Calculated properties

Formula; Symmetry; System; Functional; Remark; Result
monoclinic Zr2TaC2; #12; -; r2SCAN meta-GGA; -; "rigidity modulus 123 GPa; modulus of elasticity 304 GPa"
triclinic Sr3LaFe2Ta2O12; #1; -; HSE06 hybrid DFT; -; computed bandgap energy 0.09 eV
CsLaZnTe3; Cmcm; bands: r2scan, direction: fastest, kelvin: 300, field: 100, length: 50; Monte Carlo on r2SCAN's valleys; with couplings borrowed from higher states; "electron v_avg from x = 0 to 50 nm under an applied field of 100 kV/cm 0.58 10⁷ cm/s; electron mobility parallel to the electric field (Monte Carlo) 65 cm² V⁻¹ s⁻¹"
Ga27As25N2; P1; -; r2SCAN, averaged at 300 K, over all directions; -; ⟨m_h*⟩ 0.34 m_e
pyrite-type PdN2; -; (100) facet; r2SCAN meta-GGA; -; surface energy 0.46 J/m^2
monoclinic Ag2Ga2SeS3; #5; -; r2SCAN meta-GGA; -; r2SCAN logarithmically averaged phonon energy ħω_log at a doping of 0.1 holes per atom 10.9 meV
monoclinic CsGaSe3; #14; -; r2SCAN+rVV10; -; formation enthalpy -0.94 eV per atom
orthorhombic Sc2TiPt3; #71; -; r2SCAN meta-GGA; -; "ρ_calc 11.40 g/cm3; decomposition energy (negative if stable) -10 meV per atom; cohesive energy of the solid 6.19 eV per atom; DOS(E_F) 0.46 per eV per atom"
tetragonal Al4SnSb2Se; #121; (100) facet; r2SCAN+rVV10; -; surface energy 0.79 J/m^2
cubic YHg; #221; -; r2SCAN meta-GGA; -; incompressibility 73 GPa
monoclinic ZrSnF6; #13; -; r2SCAN+rVV10; -; "energy separation to the next conduction band at the CBM 0.27 eV; minimum splitting between the top two valence bands near the VBM 0.43 eV; smallest principal effective mass of holes 1.03 m_e; highest hole effective mass in any crystal direction 2.64 m_e; magnitude of the exchange splitting of the valence band edge 0.00 eV; VB1–VB2 splitting at the VBM 0.65 eV"
cubic Ba6ZrO8; #225; -; r2SCAN meta-GGA; -; max. principal κ_L (300 K, BTE, r2SCAN) 1.80 W m⁻¹ K⁻¹